Simulation summary

* molybdenum mononitride (MoN) (space group Pnma, orthorhombic), sulfur in an interstitial position, most stable configuration, S on the site of a displaced N atom, 6 Mo and 7 N neighboring S, host N left off lattice positions: r2SCAN meta-GGA minimum S-Mo distance 2.33 angstrom, minimum S-N distance 2.74 angstrom, S offset from the closest perfect-lattice N position (a vacancy) 0.03 angstrom